Formula, Symmetry, Method, Result
Ag2FeSnS4, Fmm2, optB86b-vdW, largest atomic spin magnetic moment 3.019 Bohr magnetons
Mg3Zn3S2Se2Te2, P1, AM05, calculated VBM–CBM gap 1.39 eV